Simulation summary

## Si on Ta's site in amorphous TaB2, mean over sites
RPBE on r2SCAN geometries results
remark: not checked against measurements; a learned potential made the glass; only 2 sites gave a value; sites were chosen for an easy hop of the host's atom
relative activation energy for vacancy hopping vs Ta (barrier difference less binding): -1.79 eV